DFT results

We ran PBEsol on HSE06 geometries on a Se-for-O substitution in m-ZrO₂ (charge +1, spin 1/2, on the O site with 3 Zr at a mean 2.09 Å, about C1 symmetry, nucleus: Zr with 6 O at 2.03 to 2.25 Å and 1 Se at 2.95 Å, 2.95 Å from the atom with the most spin) (remark: this charge is never the stable one; the isotropic part is numerically unsure by about 3 MHz; the isotropic part lacks core polarization) and found that its isotropic hyperfine parameter a for zirconium-91 is -5.84 MHz.